Formula	Space group	Theory	Result	observed
LuSF	P213	r2SCAN	mass density 7.03 g/cm³; formation energy with respect to competing phases 25 meV atom⁻¹; cohesive energy (E_coh) 5.94 eV/atom	LuSF (hexagonal β, P63/mmc): density = 6.73 g/cm³ (X-ray density)
Ca₂WO₂N₂	#74	r2SCAN	mass density 5.46 g/cm³; formation energy with respect to competing phases 82 meV atom⁻¹; cohesive energy (E_coh) 5.87 eV/atom	-
Ba₂MgGa₃	#191	r2SCAN	mass density 4.50 g/cm³; cohesive energy (E_coh) 2.78 eV/atom; total DOS at the Fermi energy 0.606 per eV per atom	-
NbOCl₂	#5	r2SCAN+rVV10	mass density 3.71 g/cm³; formation energy with respect to competing phases -37 meV atom⁻¹; cohesive energy (E_coh) 5.19 eV/atom	-
PbSO₄	#88	r2SCAN	mass density 6.34 g/cm³; formation energy with respect to competing phases 32 meV atom⁻¹; cohesive energy (E_coh) 4.41 eV/atom	PbSO4 (Pnma): cohesive energy = 2390.4 kJ/mol (298 K); PbSO4 (anglesite, Pnma): density = 6.2 g/cm³
LiV3Au2H4	P4/mmm	PBEsol	mass density 9.77 g/cm³; total DOS at the Fermi energy 0.67 per eV per atom	-
Ta₂O₅	#12	r2SCAN	mass density 7.59 g/cm³; formation energy with respect to competing phases 14 meV atom⁻¹; cohesive energy (E_coh) 7.38 eV/atom	Ta2O5 (phase not stated): density = 8.02 g/cm³, cohesive energy = 7.16 eV per atom (atomization enthalpy at 298 K, from measured heats, thermochemical cycle)
NaCuAs	#129	PBE	mass density 4.68 g/cm³; formation energy with respect to competing phases 15 meV atom⁻¹; cohesive energy (E_coh) 2.79 eV/atom; total DOS at the Fermi energy 0.46 per eV per atom	-
Ac2GeI2	R-3m	r2SCAN+D4	mass density 6.29 g/cm³; formation energy with respect to competing phases -19 meV atom⁻¹	-
BaAg4Te3	R-3m	r2SCAN+rVV10	mass density 6.96 g/cm³; cohesive energy (E_coh) 3.36 eV/atom	-
LiTe2	P-3m1	r2SCAN+rVV10	mass density 5.68 g/cm³; cohesive energy (E_coh) 2.48 eV/atom; total DOS at the Fermi energy 0.582 per eV per atom	-
Na₂TaSbO₆	#11	r2SCAN	mass density 6.42 g/cm³; formation energy with respect to competing phases 14 meV atom⁻¹; cohesive energy (E_coh) 5.30 eV/atom	-